First-principles data

At the DFT (PBE) level, cubic Bi2CdS4 (space group No. 227) shows a smallest principal value of the conduction-band effective mass tensor of 0.184 m_e, a heaviest principal electron mass of 0.184 m_e, a m*_DOS,e of 0.176 m_e, an energy separation to the next conduction band at the CBM of 1.21 eV, an effective hole mass m_h* along the direction of smallest mass of 1.086 m_e and a maximum eigenvalue of the hole effective-mass tensor of 1.086 m_e. According to r2SCAN meta-GGA, orthorhombic SrTa2N4 (space group No. 63) has a smallest principal value of the conduction-band effective mass tensor of 0.28 m_e, a heaviest principal electron mass of 0.89 m_e, a m*_DOS,e of 0.56 m_e, an energy separation to the next conduction band at the CBM of 0.87 eV, a smallest splitting between the lowest and next conduction bands near the conduction band minimum of 0.57 eV and an effective hole mass m_h* along the direction of smallest mass of 0.63 m_e. At the r2SCAN meta-GGA level, rhombohedral RaPoO3 (space group No. 161) shows a smallest principal value of the conduction-band effective mass tensor of 0.50 m_e, a heaviest principal electron mass of 0.67 m_e, a m*_DOS,e of 1.45 m_e, an energy separation to the next conduction band at the CBM of 0.06 eV, a smallest splitting between the lowest and next conduction bands near the conduction band minimum of 0.00 eV and an effective hole mass m_h* along the direction of smallest mass of 0.49 m_e. At the r2SCAN meta-GGA level, Ruddlesden-Popper Sr2SnO4 (space group I4/mmm) shows a smallest principal value of the conduction-band effective mass tensor of 0.35 m_e, a heaviest principal electron mass of 0.42 m_e, a m*_DOS,e of 0.37 m_e, an energy separation to the next conduction band at the CBM of 1.98 eV, a smallest splitting between the lowest and next conduction bands near the conduction band minimum of 1.86 eV and an absolute CBM offset between spin channels of 0.00 eV. According to r²SCAN+rVV10, monoclinic BiPtNbO5 (space group No. 6) has a smallest principal value of the conduction-band effective mass tensor of 0.30 m_e, a heaviest principal electron mass of 10.3 m_e, a m*_DOS,e of 1.83 m_e, an energy separation to the next conduction band at the CBM of 0.14 eV, a smallest splitting between the lowest and next conduction bands near the conduction band minimum of 0.07 eV and an effective hole mass m_h* along the direction of smallest mass of 0.52 m_e. At the r2SCAN meta-GGA level, tetragonal Y2Th3MoO12 (space group No. 125) shows a smallest principal value of the conduction-band effective mass tensor of 8.09 m_e, a m*_DOS,e of 8.82 m_e, an energy separation to the next conduction band at the CBM of 0.10 eV, a smallest splitting between the lowest and next conduction bands near the conduction band minimum of 0.00 eV, an absolute CBM offset between spin channels of 0.00 eV and an effective hole mass m_h* along the direction of smallest mass of 1.19 m_e. According to r2SCAN meta-GGA, tetragonal KTlSe2 (space group No. 122) has a smallest principal value of the conduction-band effective mass tensor of 0.34 m_e, a heaviest principal electron mass of 0.36 m_e, a m*_DOS,e of 0.33 m_e, an energy separation to the next conduction band at the CBM of 1.71 eV, a smallest splitting between the lowest and next conduction bands near the conduction band minimum of 1.58 eV and an absolute CBM offset between spin channels of 0.00 eV. According to r²SCAN+rVV10, tetragonal Mg2NiH4 (space group No. 121) has a smallest principal value of the conduction-band effective mass tensor of 0.40 m_e, a heaviest principal electron mass of 0.71 m_e, a m*_DOS,e of 0.95 m_e, an energy separation to the next conduction band at the CBM of 0.82 eV, a smallest splitting between the lowest and next conduction bands near the conduction band minimum of 0.79 eV and an absolute CBM offset between spin channels of 0.00 eV.